Calculated properties

Compound & Space group & Functional & Average volume per atom [A^3/atom] \\
\hline
triclinic NaCa₈SmTi₁₀Si₁₀O₅₀ & P1, triclinic & r²SCAN+U & 11.5 \\